formula, space group, case, theory, remark, result
the gas-phase dissociative ionization e⁻ + NiMe → Ni⁺ + CH3 + 2 e⁻, -, -, B2GP-PLYP-D3(BJ)//ωB97X-D3(BJ), not checked against measurements; the double hybrid and the other functionals disagree; spin-contaminated, minimum energy thermochemically required for the reaction at 0 K 9.28 eV
antipolar Pbca-ZrO2 with 6.25% of the host cations replaced by germanium, -, "clamped to the polar phase's (001) plane at -3% biaxial strain, in its own lowest orientation, one quasi-random Zr30Ge2O64 cell", DFT (LDA), not checked against measurements, calculated bandgap (counting any defect levels) 3.24 eV
"Al0.67Sc0.33N (wurtzite), O content 12.5% of anion sites, compensating cation vacancies 4.17% of cation sites", -, "stress-free, one quasi-random Al30Sc16N42O6 cell, single domain", r²SCAN+rVV10, this method missed its lab check, "piezoelectric strain constant d33 23.1 pm/V; piezoelectric strain constant d31 -8.0 pm/V; piezoelectric strain constant d15 -2.3 pm/V; film piezoelectric modulus d33,f under substrate clamping, along c 13.15 pm/V"
C (carbon), Fd-3m, "under a constant hydrostatic pressure of 4 GPa, in tension along [100], other stresses relaxed, stress and strain counted from the hydrostatic state", DFT-PBEsol, -, "σ_true (tension, ε = 30%) 210.4 GPa"
"180° domain wall parallel to (11-20) in Al0.667Y0.333N (wurtzite, P6_3mc)", -, "the armchair inversion boundary, one random arrangement of 240 sites", LDA on r²SCAN+rVV10 geometries, not checked against measurements, σDW 203 mJ/m²; mean energy barrier for one-step propagation of a planar domain wall 163 mJ/m²
surface reaction SiHCl* → SiCl* + H* on the Si-terminated IrSi(011) surface (axes b < a < c), -, -, harmonic transition-state theory on optB88-vdW//rev-vdW-DF2, the same calculation in rev-vdW-DF2 missed its lab check on barriers; the saddle has no imaginary mode on a rigid slab, "200 °C forward rate constant, log10(k/s⁻¹) 9.4; 300 °C forward rate constant, log10(k/s⁻¹) 10.0; 400 °C forward rate constant, log10(k/s⁻¹) 10.4; log10 of the reverse rate constant in s⁻¹ at 300 °C, per site at unit coverages 11.0"
monoclinic hafnia, -, "V_{O}, charge 0, on the O site with 4 Hf at 2.14 to 2.25 Å, atom: Hf with 6 O at 2.04 to 2.23 Å, 2.1 Å from the defect", DFT-r2SCAN, the vacancy's electrons may be shared out unevenly, net Bader charge on Hf in the ground state 2.03 e; shift in the QTAIM atomic charge of Hf from its value in the defect-free crystal -0.62 e
an isolated pair of neutral O and Nb atoms, -, "lowest electronic state found, positive if the Nb end is positive", scalar-relativistic r²SCAN, -, dipole at 1 Å internuclear separation -2.90 D; dipole at 1.1 Å internuclear separation -1.97 D; dipole at 1.2 Å internuclear separation -0.92 D; dipole at 1.3 Å internuclear separation 0.14 D; dipole at 1.4 Å internuclear separation 1.15 D
non-crystalline In-Zn oxide of metal composition In:Zn = 1:1, -, "O atom (bonded to 2 In and 2 Zn; 2.79 Å from the defect) at interstitial H (charge -1; as H on metal; nearest metals Zn at 1.6 Å, Zn at 1.8 Å, In at 2.6 Å, In at 2.8 Å and Zn at 3.2 Å)", DFT-r2SCAN, "not checked against measurements; a learned potential made the glass; usually not the lowest form at this charge; includes a lasting rearrangement of the glass; without the cell's charged background, about 0.2 eV higher per unit of positive charge; with the core hole its sign may differ", initial-state ΔBE(O 1s) vs. the O mean in the defect-free film -0.31 eV; initial-state O 1s core-level shift (CLS) from the same atom's binding energy in the pristine structure 0.14 eV
"clean, distorted cubic TaN(100) surface", -, "surface Ta atom (bonded to 5 N, and to F of the adsorbate; 0.5 Å below the adsorbate-free surface's top heavy atom; one of 2 alike) beside reacted F2 (split into 2 × F (on Ta)), coverage 0.65 per nm²", PBEsol ΔSCF on r²SCAN+rVV10 geometries, "its lab check passed, but had no case like this; the thin slab distorts; the surface is metastable, as it has a lower form; the slab is probably too thin, so it may be 0.4 eV off; other products may be lower", XPS chemical shift of Ta 4f7/2 from the substrate component 0.20 eV
amorphous InGaZnO4 of low density (5.24 g/cm³), -, "O atom (bonded to 3 In and 1 Zn; to 2 In and 2 Zn without the defect; 3.03 Å from the defect) at an O vacancy holding one H (charge -1; as H on metal; the missing O was bonded to 2 In and 1 Zn; nearest metals In at 1.6 Å, In at 1.8 Å, Zn at 2.2 Å, Zn at 2.6 Å and In at 3.4 Å)", DFT-r2SCAN, "such values missed their lab check; a learned potential made the glass; metals trap two of the electrons, and in HSE06 such forms are almost never as stable as charge +1", ¹⁷O quadrupolar coupling constant C_Q 2.18 MHz; asymmetry ηQ of the quadrupole coupling tensor 0.70
gas-phase reaction Hf(CH3)2Cp2 + cyclo[OSiH2OSiH2] → Hf(OSiH2OSiH2(cyclo[CHCHCHCHCH]))(CH3)2Cp, -, second reactant: a molecular model of a siloxane ring of two Si; surface modeled: silica, transition-state theory with Eckart tunneling on ωB97M-V//ωB97X-D3(BJ), not checked against measurements, log₁₀ of the rate coefficient in cm³ molecule⁻¹ s⁻¹ at 100 °C in the high-pressure limit -25.2; log₁₀ of the rate coefficient in cm³ molecule⁻¹ s⁻¹ at 200 °C in the high-pressure limit -23.1; log₁₀ of the rate coefficient in cm³ molecule⁻¹ s⁻¹ at 300 °C in the high-pressure limit -21.7; log₁₀ of the rate coefficient in cm³ molecule⁻¹ s⁻¹ at 400 °C in the high-pressure limit -20.7